| Formula | Symmetry | Case | experiment | Functional | Remark | Result |
|---|---|---|---|---|---|---|
| LiAgAl2Te4 | I-4 | - | - | r²SCAN+rVV10 | - | shear modulus G 16 GPa; modulus of elasticity 42 GPa |
| Rh8Fe5Si3 | Pm-3m | - | - | DFT-r2SCAN | - | theoretical band gap 0.00 eV |
| ZrScMgYO6 | R3 | - | - | DFT-r2SCAN | - | compression modulus 152 GPa |
| AlNi3Si2 | P6/mmm | (20-21) slab, no spin | - | DFT-r2SCAN | - | WF 4.93 eV |
| Cu2TaSrAs3 | Pnma | - | - | r²SCAN+rVV10 | - | V/N 19.0 A^3/atom |
| silver antimony ditelluride | P-3m1 | - | AgSbTe2 (Fm-3m): density 7.12 g/cm³ (X-ray density) | r²SCAN+rVV10 | - | mass density 6.80 g cm⁻³; cohesive energy per atom 2.85 eV per atom |
| InZn2AgS4 | I-42m | - | - | DFT-HSE06 | - | theoretical smallest direct band-gap energy Eg,dir 2.18 eV |
| AlGaZnAs2Se | Pmn21 | - | - | DFT-HSE06 | - | formation energy per atom -0.64 eV per atom |
| Ge2WO7 | P21/c | - | - | r²SCAN+rVV10 | - | formation energy per atom -2.03 eV per atom |
| Ga2Ni2O5 | C2/m | - | - | r²SCAN+U | - | formation energy per atom -1.76 eV per atom |
| NbC6 | P6/mmm | - | - | DFT-r2SCAN | the magnetic order is undecided | net spin moment 0.12 μ_B/atom |
| Co2BaN2 | I4/mcm | - | - | DFT-r2SCAN | - | theoretical band gap 0.00 eV |